* Ca2RhGeSn [C2/m, No. 12], point defect V(Rh)^0, 30-atom cell: HSE06 electronic DOS in a window of about ±0.4 eV centered on the Fermi energy 0.370 states/eV per atom
* RuB [P-6m2], Pb substituting for Ru, 1 in 18: r2SCAN electronic DOS in a window of about ±0.4 eV centered on the Fermi energy 0.312 states/eV per atom
* Ag2Sn(100) surface [I4/mmm, No. 139], 5.5 Å film: HISS+SOC calculated bandgap energy 0.00 eV
* CaMgAgInSe4 [I-4]: PET-MAD-S 1.6 (machine-learned potential) transverse acoustic velocity vT in polycrystalline form 1.497 km s⁻¹, Debye temperature from elastic wave velocities 163.7 K
* YPtAg, (010)-oriented slab, about 14 Å thick (on the ordered crystal's own axes): HSE06 WF 2.61 eV
* Sc2InAlC [P4/mmm, No. 123], point defect Zn(In), 12.5% Zn: r²SCAN+rVV10 electronic DOS in a window of about ±0.4 eV centered on the Fermi energy 0.257 states/eV per atom
* Cs3TaO4 [I-42m, No. 121]: r2SCAN V/N 27.6 A^3/atom
* Cd3Zn4O7 [Cm], Mg substituting for Zn (site 1 of 4), 1 in 12: r2SCAN unit-cell edge length a 5.780 angstrom, cell parameter along the b axis 3.338 angstrom, cell length c 19.78 angstrom, mean dopant-site bond length (CN = 4) 1.999 angstrom, per-atom volume change ΔV/V0 0.038 %
* W2RuAl5 [P4/mmm, No. 123]: r²SCAN+SOC electronic DOS in a window of about ±0.4 eV centered on the Fermi energy 0.529 states/eV per atom
* Ru4Pd4Sb3As [P-43m]: r2SCAN bulk modulus 166 GPa
* ordered Hf0.2Ti0.8Zn [P4/mmm, No. 123]: r²SCAN+rVV10 electronic DOS in a window of about ±0.4 eV centered on the Fermi energy 0.588 states/eV per atom
* ZrRh3Ge2 [P63/mmc], (10-10) surface, 7.3 Å film: PBEsol γ_surf 2.10 J/m2
* TaNbCu3Al3 [P4mm, No. 99]: SG4 electronic DOS in a window of about ±0.4 eV centered on the Fermi energy 0.555 states/eV per atom
* NaFeS2O8 [C2/m], neutral Fe-on-S antisite, 36-atom cell: GAM (remark: not the ground state) net μ_spin per cell 17 μ_B, maximum local spin moment 4.046 μ_B
* Ba4AgZn [P4/mmm], Mg substituting for Zn, 1 in 4: r2SCAN unit-cell edge length a 4.180 angstrom, cell length c 15.26 angstrom, mean dopant-site bond length (CN = 8) 3.614 angstrom, per-atom volume change ΔV/V0 1.770 %
* Mo2GaC [R3m, No. 160]: r2SCAN V/N 13.1 A^3/atom
* Hf3S5Te [P31m, No. 157], two-dimensional (2D) nanosheet, 4 layers: HSE12 (remark: doubtful) CBM depth below vacuum 4.74 eV
* ordered HfPtSe1.5Te2.5 [P1, No. 1]: SOGGA electronic DOS in a window of about ±0.4 eV centered on the Fermi energy 0.234 states/eV per atom
* VNbO4 [I-4m2]: r²SCAN+D3(BJ)-ATM (remark: doubtful: the average over energy may be far from the value at the Fermi level itself, and can even change the other way) electronic DOS in a window of about ±0.4 eV centered on the Fermi energy 0.380 states/eV per atom
* La2CrO6 [C2/c], (001) surface, 16.0 Å film: PBEsol CBM depth below vacuum 3.30 eV
* Pt9CuZn2 [P4/mmm, No. 123]: PBEsol bulk modulus 250 GPa
* Mg2Hf2Pt3(10-11) surface [R-3m, No. 166], 7.8 Å film: HSE06 WF 3.17 eV
* Mn4Ir7Ge6 [Im-3m], Re substituting for Mn, 1 in 8: PBEsol (remark: not the ground state) electronic DOS in a window of about ±0.4 eV centered on the Fermi energy 0.605 states/eV per atom, near-EF spin polarization 5.55 %, net μ_spin per cell 27.65 μ_B, maximum local spin moment 3.821 μ_B
* lithium niobite [R3m, No. 160], point defect Mo(Nb), 1 in 13: LDA net μ_spin per cell 0.989 μ_B, maximum local spin moment 0.251 μ_B
* Sr2NbO4 [I4/mmm, No. 139]: PBEsol softest optical mode frequency at q = 0 (negative if unstable) 87.13 1/cm
* Zr5Te4(001) surface [I4/m, No. 87], 3.8 Å film: HISS CBM depth below vacuum 3.51 eV
* NaPSe3 [P-1, No. 2]: HSEsol calculated bandgap energy 1.80 eV
* CaNiSi2(11-20) surface [P63/mmc, No. 194], 7.7 Å film: HSE06 WF 3.99 eV
* TiMn2Al [Fm-3m], (110) surface, 8.3 Å film: r2SCAN (remark: doubtful) calculated bandgap energy 0.00 eV
* MnFe14Ga [Cmmm, No. 65]: r2SCAN unit-cell edge length a 5.783 angstrom, cell parameter along the b axis 8.177 angstrom, cell length c 8.111 angstrom
* NiAu5Cu6 [Cmmm, No. 65]: EAM (force field) bulk modulus 119 GPa
* Ti4CoAl3(010) surface [Cm, No. 8], 6.0 Å film: HISS electronic DOS in a window of about ±0.2 eV centered on the Fermi energy 0.511 states/eV per atom